According to r²SCAN, Be2GeON2 (space group P6_3mc) has a density of 4.37 g/cm³, an energy above competing phases of 69 meV/atom and a cohesive energy of 5.42 eV/atom.